DFT results

4H-SiC [P63mc], B on Si's site next to interstitial O, 4H polytype, charge -1, Cs symmetry, atom: the defect's O, with 1 C and 1 B as neighbours; r²SCAN; C-O-B angle 136 °